formula	symmetry	theory	electron effective mass [m_e]
KLi6PO6	R-3m	DFT (PBEsol)	0.51